Formula; Symmetry; System; Method; Energy relative to the unstrained cell [meV/atom]; Mean in-plane stress, positive in tension [GPa]
Ge5Si3; Pm; +3.6% biaxial strain in the (001) plane, other dimensions held; DFT-PBEsol; 31.79; 5.974
CaMg2Bi2; P-3m1, no. 164; (0001) plane strained biaxially by -0.75%; DFT (LDA); 0.984; -0.750